{"compound": "bare W(110) against amorphous Si₃N₄ having 4.3 NH₂ and 4.3 NH sites per nm²", "system": "initial uptake of tetraisopropoxohafnium after the inhibitor bis(dimethylamino)dimethylsilane (100 Pa; a full layer wherever it stays), precursor at 10 Pa", "method": "transition-state theory on r²SCAN+rVV10 (no better than guessing on published processes)", "remark": "this method missed its lab check on sticking probabilities; first steps on ideal surfaces, not a film's selectivity; one patch of a glass that a learned potential made; the slab has a lower form; this approach missed its lab check on selectivity; uptake on W(110) may be too high", "log10 of the relative uptake rate on W(110) versus Si₃N₄ at 150 °C": -14.1, "log10 of the relative uptake rate on W(110) versus Si₃N₄ at 250 °C": -13.3, "log10 of the relative uptake rate on W(110) versus Si₃N₄ at 350 °C": -12.3}